{"formula": "Sn2ZnCdSb4", "sg": "Ama2", "xc": "HSE", "theoretical bandgap [eV]": 0.00}
{"formula": "Na2LaSbTe4", "sg": "P2/m", "xc": "DFT-LDA", "hole effective mass mh* harmonically averaged over directions [mₑ]": 0.279}
{"formula": "Sn5GeS6", "case": "sheet", "xc": "GGA-PBEsol", "formation energy per atom [eV atom⁻¹]": -0.37}
{"formula": "CaRb2Cl2I2", "sg": "I4/mmm", "case": "(100) slab, 5.3 Å thick", "xc": "GGA-PBEsol", "EA [eV]": 1.71}
{"formula": "NiNb2Si2", "sg": "Immm", "case": "neutral Nb vacancy (V_Nb), 35-atom simulation cell, with respect to the elemental phases", "xc": "GGA-PBEsol", "E_form [eV]": 3.80}
{"formula": "MoNbZr6C8", "sg": "C2/m", "case": "S substitutional on C (S_C) (site 2 of 4), 1 of 24 replaced", "xc": "GGA-PBEsol", "remark": "doubtful: the cell's symmetry or starting geometry may have kept it from a lower structure", "D(E) averaged from about 0.4 eV below to about 0.4 eV above EF [states/eV per atom]": 0.257}
{"formula": "CdZn3S4", "sg": "R3m", "case": "(11-20) surface, 7.7 Å film", "xc": "HSE", "EA [eV]": 3.46}
{"formula": "FeTlRb2O4", "sg": "I-4", "xc": "PBEsol+U", "remark": "not the ground state", "mean atomic volume [Å³/atom]": 18.5}